First-principles data

formula & system & functional & result \\
\hline
CCHCHCHCCHO on Mo(111) & - & rev-vdW-DF2 & net atoms-in-molecules (AIM) charge of the adsorbate -2.35 e; Δφ on adsorption at 1.2 nm² per adsorbate -0.01 eV; highest harmonic wavenumber of the adsorbate 3033 cm^-1 \\
CH3C(C)CHC(CH3)CH2O on Ru(10-11) & - & rev-vdW-DF2 & net atoms-in-molecules (AIM) charge of the adsorbate -1.25 e; Δφ on adsorption at 0.93 nm² per adsorbate -0.96 eV; highest harmonic wavenumber of the adsorbate 3007 cm^-1 \\
1,3-butadiene adsorbed on α-cristobalite SiO2(101) with 4.9 single silanols per nm² & coverage 0.61 per nm², intact & r2SCAN+rVV10 & net QTAIM charge of the adsorbate 0.05 e; vacuum energy level shift on adsorption -0.24 eV \\